Q: What does DFT-r2SCAN give for tetragonal KNaLaTaO₅ in P4/nmm, No. 129?
A: The heat of formation is -3.00 eV/atom.

Q: What does DFT-r2SCAN give for orthorhombic TbOsB₂ in Pnma, No. 62?
A: The heat of formation is -0.63 eV/atom.

Task: estimate the DFT-r2SCAN result for Cu2ZnIn2S5 in Cm.
Answer: heat of formation -0.70 eV/atom

Task: estimate the r2SCANh result for EuMoO4 in I41/a.
Answer: heat of formation -2.73 eV/atom